Benchmark for EuSF (P4/nmm)

Density: calculated: DFT (r2SCAN) 6.36 g/cm³ | expt.: 6.669 g/cm³ (tetragonal PbFCl type, X-ray density)